Computed values

HSE06 + Boltzmann transport with a constant mean free path gives antifluorite PRh₂ (structure optimized with r2SCAN) (remark: not checked against measurements) a transverse orbital magnetoresistance Δρ/ρ at Bλ = 100 T nm (averaged over three axes) of 0.27 %, a transverse orbital magnetoresistance Δρ/ρ at Bλ = 1000 T nm (averaged over three axes) of 13 %, a relative resistivity change from orbital motion in a longitudinal magnetic field, averaged over three axes at Bℓ = 100 T nm of 0.075 % and a relative resistivity change from orbital motion in a longitudinal magnetic field, averaged over three axes at Bℓ = 1000 T nm of 2.0 %.
HSE06 gives a Si atom (bonded to 4 O at 1.58 to 1.81 Å; 2.8 Å from the defect's centre; 0.4 Å into the amorphous SiO2 from the interface) at an O vacancy (charge +2; 1.7 Å into the amorphous SiO2 from the interface) in a stack of amorphous Al2O3 on amorphous SiO2 (remark: one small model of the interface; atoms move off their sites; not converged with the cell's size) a ground-state Si partial charge from intrinsic atomic orbitals of 1.83 e.
ωB97M-V/SMD//B3LYP-D4 with 12 explicit outer waters gives aqueous [Co(C3H2O4)(OH)(H2O)3]⁻ (octahedral, quartet, ligand bound by 2 carboxyl O; ligand, in any protonation state: malonate) a sum of IAO charges on the outer-shell water molecules of -0.29 e.
r2SCAN with HSE06 band edges + a hydrogenic model with r2SCAN's band mass gives B replacing Si in zincblende Ge₀.₅Si₀.₅ (at the chemical-potential limit giving the lowest formation energy, Δμ(B) = -0.06 eV, Δμ(Si) = 0 eV (elemental references)) (remark: not checked against measurements) a formation energy in the 0 charge state with the Fermi level at the valence band maximum of 1.32 eV.